HSE12s run on Co2Ge2PdPt (P4mm, tetragonal), Ga substitutional on Ge (GaGe) (next to 4 Co, 1 Pd and 4 Pt), 1/8 substitution finished: density of states N(E) averaged over approximately E_F ± 0.4 eV = 0.230 states/eV per atom, spin polarisation near the Fermi level = 10.58 %, total magnetic moment per cell = 12.16 Bohr magnetons, largest atomic spin magnetic moment = 1.758 Bohr magnetons
optB88-vdW run on Pd2Ni (I4/mmm), (100) surface, 5.4 Å film (remark: doubtful: it includes the strain energy of another functional's geometry) finished: surface energy γ = 1.96 J/m2
DFT (PBEsol) run on AlAs3Ga6P4 (Imm2, orthorhombic), In substitutional on Ga (InGa) (site 6 of 6), 1/12 substitution finished: calculated max. energy gap near E_F = 1.172 eV, calculated gap between the highest occupied and lowest unoccupied levels = 1.172 eV
DFT-LDA run on AsOYZn(11-20) surface (R-3m, rhombohedral), 9.8 Å thick (remark: doubtful: it includes the strain energy of another functional's geometry) finished: surface energy γ = 1.06 J/m2
r2SCAN+D3(BJ)+SOC run on Mo3NbS3Se5 (Cm, monoclinic), Br substitutional on Se (BrSe) (site 3 of 5), 1/10 substitution (remark: doubtful: it includes the strain energy of another functional's geometry) finished: energy of substitution = 0.56 eV
r2SCAN meta-GGA run on zircon-type lanthanum vanadate, Au substitutional on vanadium (Au(V)), 1/6 substitution finished: total magnetic moment per cell = 2 Bohr magnetons, largest atomic spin magnetic moment = 0.389 Bohr magnetons
SevenNet-l3i5 (machine-learned potential) run on PRh3Y (I4mm, tetragonal), Co substitutional on Rh (CoRh) (12-fold site), 1/15 substitution finished: energy of substitution = 0.45 eV
HSE12s run on Ir4MgCd2Si (Amm2) finished: calculated bandgap energy = 0.00 eV